DFT results

According to transition-state theory on rev-vdW-DF2//r²SCAN+rVV10 (no better than guessing on published processes), the initial uptake of RuO4 after the inhibitor 1,2,4-triazole (100 Pa; a full layer wherever it stays) on clean TiN(100) slab versus an a-Si3N4 slab with mixed termination (4.3 NH2 + 4.3 NH per nm²) (10 Pa precursor partial pressure) (remark: this method missed its lab check on sticking probabilities; first steps on ideal surfaces, not a film's selectivity; one patch of a glass that a learned potential made; the limits are for a further step that takes 1 s or no time; the slab has a lower form; this approach missed its lab check on selectivity; uptake on TiN(100) is rough) has a lower end of the estimated range of log10 of the TiN(100) versus Si3N4 uptake-rate ratio at 350 °C of -6.1 and an upper limit of the base-10 logarithm of the uptake rate on TiN(100) relative to Si3N4 at 350 °C of -3.8.